Computed values

LAK predicts that TiAg3 (space group P4/nmm) has a DOS within ~0.2 eV of EF of 0.315 states/eV per atom.
r²SCAN predicts that IrCoGe2Si2 (space group R-3m) has a DOS within ~0.2 eV of EF of 0.343 states/eV per atom.